Calculated properties

V in place of Nb at the 180° domain wall on (11-20) in R3c LiNbO3 (the Y wall, charge 0, defect at (0.5, 0.5, 0.5) of the non-polar parent's rhombohedral cell, one defect per 82 Å² of wall) was studied in LDA on r2SCAN+rVV10 geometries (remark: not checked against measurements), where its defect binding energy at the domain wall, where positive values favour binding equals 0.004 eV and its magnitude of the defect energy difference between the two domains equals 0.000 eV.
an isolated slab with 6 metal-atom layers built from bulk P42/nmc Hf0.5Zr0.5O2 in the (110) orientation (indexed using lattice parameters 3.6, 3.6 and 5.2 Å, alternating planes of hafnium and zirconium, uptake of 2 HF per 26 Å² cell on each face) was studied in PBEsol on r2SCAN+rVV10 geometries (remark: not checked against measurements), where its bulk energy of the parent phase with respect to monoclinic P21/c bulk equals 106.6 meV per cation.
Within r2SCAN+rVV10, the reaction Si-N + CH3OH → Si-OCH3 + H-N of one molecule with one Si-N bond in hydrogenated amorphous silicon nitride (SiN:H) with 20% H (modelled as Si44N62H26) (at one 1.76 Å bond picked as typical, with the attacked Si bonded to 4 N, and the leaving N to 1 H and 2 Si at angles of 103° and 121° to the bond) (remark: this method missed its lab check on reaction energies; the glass is a bond-switching model; the attacked bond doesn't fully break) is found to have a reaction Gibbs energy at 25 °C and 1 bar partial pressure of each gas of 2.61 eV, a reaction Gibbs energy at 400 °C and 1 bar partial pressure of each gas of 3.43 eV and a reaction Gibbs energy at 900 °C and 1 bar partial pressure of each gas of 4.49 eV.
Within HSE06 (relaxed in HSE06), an O vacancy holding one H in amorphous InGaZnO4 of low density (5.53 g/cm³) (remark: a learned potential made the glass; not checked against measurements) is found to have a standard deviation over sites of the reaction energy per H for filling the vacancy from H2 gas, charge state 0 empty and +1 filled, Fermi level at the CBM of 0.40 eV and a standard deviation over sites of the reaction energy per H for filling the vacancy from H2 gas, charge state +2 empty and +1 filled, Fermi level at the CBM of 0.43 eV.